DFT results

Ti₄C₂PS (space group No. 187) was studied in SOGGA11, where its formation enthalpy equals -1.34 eV atom⁻¹.
Within SevenNet-0 (machine-learned potential), Sn₂AsS (space group No. 166) is found to have an elastic constant C44 of 31.33 GPa, a ν (Hill average) of 0.290, a longitudinal wave speed cL in a polycrystal of 3.535 km s⁻¹, a shear sound speed (polycrystalline) of 1.922 km s⁻¹ and a Debye temperature derived from elastic moduli of 220.1 K.
Within r2SCAN meta-GGA, AlCuRh₂ (space group No. 225) (remark: without LO-TO splitting) is found to have a top zone-centre optical mode of 306 1/cm.
ZrIn3 (space group I4/mmm) (+1.2% biaxial strain in the (001) plane) was studied in HSEsol, where its softest optical mode frequency at q = 0 (negative if unstable) equals 80.31 1/cm.
Within DFT (PBEsol), Zn₄SSe₂Te (space group No. 25) (+3.6% shear strain between [100] and [010]) is found to have an energy difference ΔE with respect to the unstrained lattice of 1.687 meV per atom and a tangential stress of 0.658 GPa.
ZrZn₆O₈ (space group No. 225) was studied in r2SCAN meta-GGA, where its softest optical mode frequency at q = 0 (negative if unstable) equals 43.65 1/cm, its ⟨ε∞⟩ equals 4.578, its n_avg (long-wavelength limit, mean over directions) equals 2.140 and its birefringence (ne − no) equals 0.000.
Experimentally, ZnHOF (Pna21) has an optical gap of 3.25 eV (298 K, indirect transition assumed in Tauc analysis, UV-Vis Tauc plot). Within evGW0@r²SCAN, ZnHOF (space group No. 160) (started as Cm) is found to have a calculated bandgap of 6.61 eV.
Co₂ZnTi₃ (space group No. 123) was studied in r2SCAN meta-GGA, where its near-Fermi-level density of states (DOS, window half-width ≈ 0.2 eV) equals 0.988 states/eV per atom, its shear modulus (VRH average) equals 50.94 GPa, its polycrystalline Young's modulus (Hill) equals 138.5 GPa, its elastic constant C11 equals 213.8 GPa, its elastic constant C12 equals 148.5 GPa and its elastic constant C13 equals 140.0 GPa.
Within DFT (PBEsol), AlGaNiAg (space group No. 99) is found to have a Debye temperature derived from elastic moduli of 279.8 K.
CaBa₂GeTe₄ (space group No. 10) was studied in rSCAN, where its orientationally averaged effective hole mass (harmonic average) equals 0.491 m0.
NaLaOTe (space group No. 129) was studied in DD-RSH-CAM+SOC, where its calculated bandgap equals 3.05 eV.
Within r²SCAN+D3(BJ), Ga₂SrTe₄ (space group No. 97) (remark: doubtful) is found to have a static k value of 13.0.
Within PET-MAD-S 1.6 (machine-learned potential), RuNb₃N₄ (space group No. 164) (remark: without LO-TO splitting) is found to have a top zone-centre optical mode of 659 1/cm.
Zn₂Cd₂S₃Te (space group No. 160) was studied in HSE06 hybrid DFT, where its calculated minimum direct band gap equals 0.516 eV.
VRuP (space group F-43m) was studied in PET-MAD-S 1.6 (machine-learned potential), where its atomic volume equals 15.0 Å3/atom.
In the lab, Al4SrO7 (C2/c) shows an optical gap of 5.11 eV (powder, doped with 15% Dy3+, combustion synthesis, UV absorption). Within CAM-B3LYP, Al₄SrO₇ (space group No. 15) (+1% biaxial strain in the (001) plane) is found to have a calculated bandgap of 8.73 eV.